Simulation summary

r²SCAN+U+rVV10 gives TiBr2 (P-3m1) a ⟨V_Bader⟩(Ti) of 12.6 Å^3 and a ⟨V_Bader⟩(Br) of 34.5 Å^3.